Compound & Space group & System & Method & Remark & Result \\
\hline
gas-phase ion-pair formation e⁻ + InCl2(SMe) → InCl2⁻ + SMe⁺ + e⁻ & - & - & ωB97M-V//ωB97X-D3(BJ) & not checked against measurements & reaction threshold energy from thermochemistry at 0 K 8.69 eV \\
amorphous SiOₓ with x = 1.75 (modelled as Si40O70) & - & reaction Si-O + HF → Si-F + H-O of one molecule with one Si-O bond, at one 1.65 Å bond picked for a low transition state, with the attacked Si bonded to 3 O and 1 Si, and the leaving O to 2 Si at an angle of 135° to the bond & r²SCAN+rVV10 & not checked against measurements; the glass is a bond-switching model & encounter complex energy relative to the infinitely separated molecule and glass -0.53 eV \\
Y3Tl5 & Cmcm & r2SCAN structure, axes b < a < c & r²SCAN & - & ballistic conductance per unit area across the (111) plane 0.315 ×10¹⁵ S/m² \\
polar orthorhombic (Pca21) HfO$_{2}$ with Al on 6.25% of the cation sites and V on 6.25% of the cation sites & - & fully relaxed, single Hf$_{28}$Al$_{2}$V$_{2}$O$_{64}$ SQS & r²SCAN+rVV10 & - & mean net Bader charge of Al 2.60 e; mean net Bader charge of Hf 2.73 e; mean net Bader charge of V 2.37 e; mean net Bader charge of O -1.35 e \\
second intermediate in the aqueous oxidation of the Ge-Si bond of Ge(SiH3)F2-SiH3 (a cluster model of SiGe) by HO2⁻ & - & 3 further explicit waters, etchant at 1 mol/L, multistep oxidation; at this point: with the bond broken and nothing in its place & ωB97M-V/SMD//B3LYP-D4 & - & IAO charge on the central Ge atom 0.52 e; intrinsic atomic orbital (IAO) charge of the departing silicon 1.00 e \\
reaction Ir(C2H4)2(Cp)* + O* → Ir(C2H4)2* + cyclo[CH(O)CHCHCHCH]* on Ir(211) & - & - & optB88-vdW//rev-vdW-DF2 & this method puts whole depositions too far uphill & reaction energy with each species adsorbed separately -1.15 eV \\
N-covered RuAl(110) at a coverage of 8.0 N atoms/nm², starting from the clean surface & - & reaction 1/2 N2(g) → N(surface), simulation cell with a 1.00 nm² cross-section parallel to the surface & rev-vdW-DF2//r²SCAN+rVV10 & r2SCAN+rVV10 missed its lab check; r2SCAN+rVV10's magnetism here may be an artefact; this coverage is unstable against its neighbours, or a lower structure was missed & integral reaction energy at this coverage, averaged from zero coverage -0.37 eV; avg. reaction energy, initial coverage 4.0 nm⁻², final coverage as stated 0.03 eV \\
atomic O adsorbed on hydroxylated monoclinic ZrO2(001), with 7.5 bridging OH per nm² & - & coverage 0.93 per nm² & r²SCAN+rVV10 & not checked against measurements; a bond of the surface opens & adsorption energy E$_{ads}$ (negative = exothermic) -2.31 eV; adsorption energy with respect to 1/2 O$_{2}$(g) 0.52 eV \\